Task: estimate the RPBE//rev-vdW-DF2 result for H2 adsorbed on Al/Sc-terminated Al3Sc(111) precovered with 6.0 I per nm² (1.16 nm² cell) (remark: a rough estimate, and no saddle).
Answer: energy cost of forcing the molecule through the layer, with respect to the gas 0.55 eV

Task: estimate the RPBE//rev-vdW-DF2 result for a MoCl5 adsorbate on Si-terminated Mo3Si(110) bearing 7.4 Cl atoms nm⁻² (slab area 1.35 × 10⁻¹⁴ cm² per cell) (remark: a rough estimate, and no saddle; the path's top lies elsewhere).
Answer: energy cost of forcing the molecule through the layer, with respect to the gas 4.18 eV

Task: estimate the rev-vdW-DF2 result for SiH3N(CH3)2 on the Ni/Si-terminated (111) surface of NiSi at an initial N(CH3)2 coverage of 3.5 nm⁻² (slab area 1.16 × 10⁻¹⁴ cm² per cell) (remark: a rough estimate, and no saddle; the path's top lies elsewhere).
Answer: energy cost of forcing the molecule through the layer, with respect to the gas 0.52 eV

Task: estimate the optB88-vdW//rev-vdW-DF2 result for the MoI4 adsorbate on a tetragonal MoSi2(112) slab with Si termination and a pre-existing Cl adlayer of 8.1 atoms nm⁻² (slab area 1.24 × 10⁻¹⁴ cm² per cell) (remark: the layer has a lower arrangement that the search missed; may include a further rebuilding of the surface; a rough estimate, and no saddle; the path's top lies elsewhere).
Answer: energy cost of forcing the molecule through the layer, with respect to the gas 0.66 eV

Task: estimate the RPBE//rev-vdW-DF2 result for AlH(CH3)2 on NiAl(110) with mixed Al/Ni termination and a Me-amd precoverage of 3.0 per nm² (1.64 nm² cell, Me-amd: N,N'-dimethylacetamidinate) (remark: a rough estimate, and no saddle).
Answer: energy cost of forcing the molecule through the layer, with respect to the gas 0.89 eV